| Compound | Symmetry | System | Method | Remark | Principal ¹⁸¹Ta HFCC (lowest in magnitude) [MHz] | ¹⁸¹Ta principal hyperfine constant of second-largest magnitude [MHz] | ¹⁸¹Ta hyperfine tensor principal value of largest magnitude [MHz] |
|---|---|---|---|---|---|---|---|
| diamond cubic elemental silicon | Fd$\bar{3}$m | interstitial Ta (Ta$_{i}$), charge +2, spin 3/2, about Td symmetry, nucleus: Ta with 10 Si at 2.49 to 2.79 Å, part of the defect and with the most spin | HSE06 hybrid DFT | transition-metal guests' couplings missed their lab check; sensitive to the k-mesh; much of the isotropic part may be the PAW potential's error; the PAW potential made test molecules' isotropic parts too large; the orbital term is left out, and may be large; the isotropic part lacks core polarization; in a test radical the isotropic part was over 25% off the all-electron value | -97.1 | -97.1 | -97.1 |
| monoclinic hafnium(IV) oxide | P2$_{1}$/c | interstitial Ta (Ta$_{i}$), charge +2, spin 1/2, about C1 symmetry, nucleus: Ta with 7 O at 2.07 to 2.39 Å and 2 Hf at 2.54 to 2.76 Å, part of the defect and with the most spin | HSE06 hybrid DFT | transition-metal guests' couplings missed their lab check; much of the isotropic part may be the PAW potential's error; the PAW potential made test molecules' isotropic parts too large; the orbital term is left out, and may be large; the isotropic part lacks core polarization; in a test radical the isotropic part was over 25% off the all-electron value | 135 | 142 | 333 |